Computed values

| Crystal | Symmetry | Functional | Remark | Orientationally averaged effective hole mass (harmonic average) [mₑ] |
|---|---|---|---|---|
| Ga6AsP3Sb2 | P1, triclinic | LMBJ | doubtful | 0.209 |
| GaLuRb2Br6 | R-3, rhombohedral | WC | doubtful | 0.779 |
| Ta2YScO8 | P2, monoclinic | N12 | doubtful | 3.036 |
| Al4BAs5 | R3m, rhombohedral | DFT-PBEsol | - | 0.175 |